DFT results

crystal  theory  remark  result
cyclic adsorbate cyclo[C(CH3)CH2CH2CH2CH2] on a Rh(111) slab  rev-vdW-DF2  some starts fell apart, so it may be short-lived  shortest C-Rh distance (adsorbate C, surface Rh) 2.15 Å; longest C-C bond length in the adsorbate 1.54 Å
CH2NC on MnP-type RhSi(011), Si-terminated, in the b < a < c axis setting  rev-vdW-DF2  -  shortest C-Rh distance (adsorbate C, surface Rh) 2.03 Å; shortest C-Si distance (adsorbate C, surface Si) 1.95 Å; d_max(C-N) within the adsorbate 1.46 Å; C–H bond length in the adsorbate 1.10 Å